When the (10-10) facet of C14 Laves phase Tc2Sc (4.5 Å film) is calculated with r²SCAN, the mean density of states in a window of roughly ±0.2 eV centred on E_F is 1.286 states/eV per atom.